DFT results

## Ag₂Y₂Ba₂SeS₅ (Cm)
DFT-r2SCAN results
mean bond length between the Y site and its 6 nearest neighbours: 2.794 Å

## ScInY2N4 (C2/m)
DFT-r2SCAN results
mean bond length between the Y site and its 6 nearest neighbours: 2.395 Å

## Y₄AsSbBi₂ (P2/m)
DFT-r2SCAN results
mean bond length between the Y site and its 6 nearest neighbours: 3.086 Å

## YInSc₂N₄ (Cm)
DFT-r2SCAN results
mean bond length between the Y site and its 6 nearest neighbours: 2.364 Å